Q: What does r²SCAN ΔSCF on r²SCAN+rVV10 geometries give for a C atom (in C5H5; bonded to H and 2 C, and to Ge of the surface) of the adsorbed product of the step MgCp2 → Mg(C5H5)* + C5H5* on bare Ge(100), with buckled dimers (p(2×2)) (coverage 0.78 per nm²) (remark: not checked against measurements; the product may have lower forms)?
A: The C 1s binding energy shift relative to C bonded to H, 2 C and Mg in gas-phase MgCp2 is -0.58 eV, the initial-state component of the C 1s core-level binding energy shift, referenced to C bonded to H, 2 C and Mg in isolated gas-phase MgCp2 is 1.56 eV and the screening-induced part of the C 1s core-level shift relative to the C bonded to H, 2 C and Mg in free MgCp2 molecules is -2.14 eV.

Task: estimate the HSE06 on r²SCAN geometries result for a Ga atom (bonded to 4 O at 1.82 to 1.89 Å) in amorphous Ga-Zn oxide (Ga:Zn = 1:5) (defect-free, quenched sample 4) (remark: such values missed their lab check; a learned potential made the glass).
Answer: ⁷¹Ga quadrupole coupling constant (C_Q) 18.9 MHz

Q: What does harmonic transition-state theory on RPBE//rev-vdW-DF2 give for the cleavage of CH3CH(CH3)OH* into CH3CH(CH3)O* and H* on the (111) face of rhodium predosed with 2.5 Me-amd per square nanometre (1.57 nm² cell, Me-amd: N,N'-dimethylacetamidinate) (remark: any barrier to entering the layer is left out; may be too fast, as any rise to the separated fragments isn't counted)?
A: The log10 of the reactive sticking coefficient at 300 °C, neglecting site blocking by the layer is -17.7.

Q: What does HSE06 ΔSCF on r²SCAN geometries give for a metal with a share of the trapped electrons at interstitial H (charge -1; with two electrons trapped on metals) in amorphous InGaZnO_x (In/Ga/Zn molar ratio 3/1/1) (remark: not checked against measurements; a learned potential made the glass; without the cell's charged background, about 0.2 eV higher per unit of positive charge; most sites may ionize in a larger cell; most sites include a lasting rearrangement of the glass; most sites are probably less stable than at charge +1)?
A: The Ga 2p BE shift vs. the defect-free film's Ga mean (average of 9 Ga sites) is -0.68 eV, the lower end of the range of Ga 2p binding-energy shifts ΔEb at 9 Ga sites (zero at the Ga mean of the film without defects) is -0.98 eV and the Ga 2p binding energy minus its mean over Ga atoms in the defect-free film, highest of 9 sites where the atom in question is Ga is -0.22 eV.

Q: What does DD-r²SCAN give for Fe incorporated on the Sn sublattice in rutile SnO2 (lowest-energy configuration for each charge state) (remark: the supercell may bias an open shell's anisotropy; not checked against measurements)?
A: The lowest principal value of the force dipole tensor at defect charge q = 0 (positive when it dilates the crystal) is -14.2 eV, the middle principal value of the elastic dipole tensor Pij at q = 0 (positive = expands the crystal) is -7.1 eV and the largest principal value of the elastic dipole tensor in charge state 0 (positive for lattice expansion) is -4.1 eV.

Task: estimate the r²SCAN+rVV10 result for one Ar atom in a-La2Si2O7 (at one cell's bottleneck, in a ring of 4 La, 1 Si and 5 O atoms, centred 1.68 Å from the nearest atom of the undisturbed glass, closest contact Ar to O 2.60 Å) (remark: not checked against measurements; a learned potential made the glass; bonds of the glass change; one of the path's saddles is unconfirmed, so the barrier may be too low).
Answer: permeation barrier (highest point on the lowest-barrier path through the glass, relative to the free gas) 2.38 eV, activation energy for diffusion, from the most stable site to the top of the easiest path through the glass 1.84 eV and zero-point vibrational energy correction to the permeation barrier height 0.03 eV

Q: What does LAK on r²SCAN geometries give for a Ga atom (bonded to 4 O; 2.50 Å from the defect) at interstitial H (charge -1; as a hydroxyl; nearest metals Ga at 2.5 Å, Zn at 2.5 Å, In at 3.0 Å, In at 3.0 Å and Ga at 3.0 Å) in amorphous InGaZnO_x (In/Ga/Zn molar ratio 1/3/6) (remark: such values missed their lab check; a learned potential made the glass; it may ionize in a larger cell; metals trap two of the electrons, and in HSE06 such forms are almost never as stable as charge +1)?
A: The ⁷¹Ga quadrupole coupling constant (C_Q) is -9.4 MHz.

Task: estimate the binary-encounter-Bethe (BEB) theory on G0W0 levels//ωB97X-D3(BJ) result for gaseous GaCl3(NCMe) (name: (acetonitrile)trichlorogallium) (remark: not checked against measurements).
Answer: 100 eV total electron ionisation (EI) cross-section 18.6 Å², 200 eV total electron ionisation (EI) cross-section 14.9 Å², 500 eV total electron ionisation (EI) cross-section 8.93 Å² and 1000 eV total electron ionisation (EI) cross-section 5.50 Å²

Task: estimate the PBE0-D3(BJ)/SMD//B3LYP-D4 with 12 explicit outer waters result for the aqueous equilibrium [Cu(C10H12N2O8)]²⁻ + H2O ⇌ [Cu(C10H12N2O8)(OH)]³⁻ + H⁺ (ligand, in any protonation state: ethylenediaminetetraacetate) (remark: the same calculation in ωB97M-V/SMD missed its lab check; the method's mean absolute error on like measurements is 2.2 log units).
Answer: acid dissociation constant (pKa) at 25 °C 9.0

Task: estimate the hybrid DFT (HSE06) result for a F–Sc defect pair (F_{i}–Sc_{Si}) in 4H-SiC [No. 186] (lowest-energy configuration for each charge state) (remark: not checked against measurements).
Answer: ΔEf (q = 0) at a hydrostatic volume change ΔV/V0 = -1.5% 430 meV, ΔEf (q = 0) at a hydrostatic volume change ΔV/V0 = +1.5% -421 meV, E_form(ε_biax = -2%) − E_form(ε_biax = 0), (001) plane, q = 0 854 meV, E_form(ε_biax = +2%) − E_form(ε_biax = 0), (001) plane, q = 0 -834 meV, E_form(ε = -1%) − E_form(ε = 0), uniaxial σ ∥ [100], q = 0, lowest-energy orientation 160 meV and E_form(ε = +1%) − E_form(ε = 0), uniaxial σ ∥ [100], q = 0, lowest-energy orientation -173 meV

Task: estimate the HSE06 on r²SCAN geometries result for an O atom (bonded to 4 In; 2.72 Å from the defect) at an O vacancy (charge 0; the missing O was bonded to 4 In; nearest metals In at 1.8 Å, In at 1.9 Å, In at 2.2 Å, In at 2.9 Å and In at 3.5 Å) in amorphous In2O3 (remark: such values missed their lab check; a learned potential made the glass; it may ionize in a larger cell).
Answer: oxygen-17 quadrupolar coupling C_Q 2.89 MHz

Task: estimate the CCSD(T)//ωB97X-D3(BJ) result for the gas-phase dissociative electron attachment e⁻ + InMe3(C2H4) → InMe2(C2H4)⁻ (as loosely held pieces) + CH3 (remark: not checked against measurements).
Answer: thermochemical threshold at 0 K 1.59 eV

Task: estimate the ωB97M-V//r²SCAN+rVV10 result for the ligand transfer F* + Si(CH3)3(NMe2) → NMe2* + SiF(CH3)3, which hands NMe2 to a top Si atom (originally bonded to 3 O and 1 F) on a-SiO2 surface, F surface density 4.1 nm⁻² (cell area 1.45 nm²) (remark: r2SCAN+rVV10 missed its lab check on barriers; a higher saddle may lie on the way; one patch of a glass that a learned potential made; the surface is metastable, as it has a lower form).
Answer: intrinsic activation energy (relative to the adsorbed reactant) 1.08 eV, energy of the TS referenced to the separated reactants 0.50 eV, activation energy of the reverse reaction, measured from the adsorbed products 1.11 eV and Ea,overall (largest rise from any state to a later one, incl. desorption) 1.08 eV

Task: estimate the r²SCAN + one-dimensional multiphonon theory with HSE06 coupling result for a vacant Be site in α-BeO (spin state with total moment 1 μB for defect charge -1 and 0 μB for defect charge -2) (remark: the carrier changes its orbital on the way; from an extrapolated curve; other routes probably dominate; such values missed their lab check badly, and real capture can be far faster).
Answer: direct non-radiative multiphonon capture cross-section for holes at 300 K, defect initially in charge state -2 3e-17 cm²

Task: estimate the DFT (PBEsol) result for the band of the Si-O stretch of O bonded to two Hf and Si (mixed with the skeletal bend at Si bonded to three C and O; one mode per cell) at the reacting site after the step SiMe3Cl → SiMe3* + Cl* on clean (-111) surface of HfO2 in the monoclinic phase (simulation cell of 1.3 nm²) (remark: not checked against measurements; the product may have lower forms).
Answer: per-cell infrared absorption intensity for light polarized normal to the surface 160 km/mol

Q: What does PBEsol ΔSCF on r²SCAN geometries give for a Si–Ag defect pair (Si_{Zn}–Ag_{Zn}) in wurtzite ZnO [No. 186] (charge +1, atom: Si with 4 O at 1.63 to 1.67 Å, part of the defect) (remark: such values missed their lab check; the frozen core may make Si's shifts 10 to 20% too large)?
A: The ΔEB(Si 2p) relative to Si_Zn (q = +2) is -0.48 eV.

Q: What does RPBE give for NaCl [No. 225] (under (110)[1-10] shear, all other stress components relaxed) (remark: past the first instability in r2SCAN)?
A: The shear force per unit deformed area at 14.9% shear strain is 1.38 GPa, the shear force per unit deformed area at 15.8% shear strain is 1.41 GPa, the shear force per unit deformed area at 16.6% shear strain is 1.44 GPa, the shear force per unit deformed area at 17.5% shear strain is 1.45 GPa, the shear force per unit deformed area at 18.4% shear strain is 1.47 GPa and the shear force per unit deformed area at 19.2% shear strain is 1.48 GPa.

Task: estimate the DFT (r2SCAN) result for an O atom (bonded to 4 Zn; 3.41 Å from the defect) at an O vacancy (charge +2; the missing O was bonded to 4 Zn; nearest metals Zn at 1.7 Å, Zn at 2.4 Å, Zn at 2.7 Å, Zn at 2.9 Å and In at 3.1 Å) in amorphous ternary oxide containing indium and zinc in a mole ratio of 1 to 5 (remark: such values missed their lab check; a learned potential made the glass; includes a lasting rearrangement of the glass).
Answer: oxygen-17 quadrupolar coupling C_Q 2.86 MHz and electric field gradient asymmetry parameter 0.35

Task: estimate the r²SCAN+rVV10 result for Mg/Ta co-substituted GaN in the layered hexagonal phase, kept flat, with cation-site fractions of 8.33% and 4.17%, respectively (zero stress, one Ga42Mg4Ta2N48 special quasirandom structure (SQS)).
Answer: mean Bader net atomic charge on gallium 1.70 e, mean Bader net atomic charge on magnesium 1.71 e, mean Bader net atomic charge on tantalum 2.55 e and mean Bader net atomic charge on nitrogen -1.74 e

Q: What does r²SCAN-D4//ωB97X-D3(BJ) give for the gas-phase oxidative-addition pathway from MoI4 + N2H4 to Mo(NH2)2I4 (remark: the same calculation in ωB97M-V missed its lab check on transition metals' reaction enthalpies)?
A: The reaction enthalpy ΔHr (298 K) is -76.5 kJ mol⁻¹.

Task: estimate the PBE0-D3(BJ)//ωB97X-D3(BJ) result for the gas-phase reaction Mo(CH2CHCH2)4 + N2H4 → Mo(CH2CHCH2)3(NH2NH) + CH3CHCH2 (remark: the same calculation in ωB97M-V missed its lab check on activation energies).
Answer: enthalpic barrier at 298 K from infinitely separated reactants along the singlet reaction path 80.4 kJ mol⁻¹

Task: estimate the RPBE on r²SCAN geometries result for rhenium impurity atoms dissolved in Ni3Si [No. 221] (Δμi ≤ 0 and vacancy E_f ≥ 0 as the only bounds on the rich limits, no limits from other compounds) (remark: not checked against measurements).
Answer: Ni-rich equilibrium activation enthalpy of interstitial diffusion, with its most stable site as the zero of energy 5.02 eV and Si-rich equilibrium activation enthalpy of interstitial diffusion, with its most stable site as the zero of energy 4.59 eV

Q: What does binary-encounter-Bethe (BEB) theory on G0W0 levels//ωB97X-D3(BJ) give for gaseous Br2 (name: bromine) (remark: not checked against measurements)?
A: The 100 eV total electron ionisation (EI) cross-section is 7.84 Å², the 200 eV total electron ionisation (EI) cross-section is 5.83 Å², the 500 eV total electron ionisation (EI) cross-section is 3.24 Å² and the 1000 eV total electron ionisation (EI) cross-section is 1.92 Å².

Task: estimate the r²SCAN+rVV10 result for Ru at the coincidence interface of Cu(111) with two sheets of 2H-MoS2 (one solute atom per 1.04 nm², with MoS2 strained -0.2% and -0.2% to fit a 19:12 surface-cell match at 6.6° rotation) (remark: the same calculation in r2SCAN missed its lab check; an idealized interface, with no sites tried inside the MoS2).
Answer: Rice-Wang change in cleavage work per impurity atom (negative when embrittling), impurity left on the Cu side of the cleaved interface 0.59 eV and change in the Griffith work of interfacial separation due to the solute (solute on the Cu fracture surface) 0.09 J/m²